Computed values

Calculations on hexagonal close-packed Re (+2% isotropic strain within the (11-20) plane) with DFT-PBE (remark: doubtful) yield a ⟨v_F⟩ of 4.944 10⁵ m/s.

Calculations on hcp Co (P6_3/mmc, no. 194) (+0.8% isotropic strain within the (0001) plane) with WC (remark: doubtful) yield a ⟨v_F⟩ of 3.530 10⁵ m/s.

With DFT-PBEsol, we obtain for HfNbN2 (P4/mmm, no. 123) (remark: doubtful) a ⟨v_F⟩ of 8.636 10⁵ m/s.

Calculations on ordered Sn0.5Ge0.5 (P2/c, no. 13) with PBEsol+SOC (remark: doubtful) yield a ⟨v_F⟩ of 9.742 10⁵ m/s.

Calculations on HfN (P6_3/mmc, no. 194) with RPBE (remark: doubtful) yield a ⟨v_F⟩ of 4.950 10⁵ m/s.

Calculations on CuBiS2 (P3m1) with DFT-r2SCAN (remark: doubtful) yield a ⟨v_F⟩ of 3.887 10⁵ m/s.

With DFT-r2SCAN, we obtain for Hg (P6/mmm) (+0.8% uniaxial strain along [0001]) a ⟨v_F⟩ of 10.08 10⁵ m/s, a strain energy per atom of 0.072 meV per atom and an applied uniaxial stress (σ > 0 for tension) of 0.200 GPa.

Calculations on ordered Ta0.5Nb0.5P (P3m1, no. 156) with rSCAN yield a ⟨v_F⟩ of 2.217 10⁵ m/s.